Task: estimate the r²SCAN result for LaPt₂Al₅ [Immm].
Answer: Vzz(La) 16.3 ×10²¹ V/m², ηQ(La) 0.11, magnitude of the La quadrupole coupling constant 81.2 MHz and frequency of the uppermost La NQR line 17.4 MHz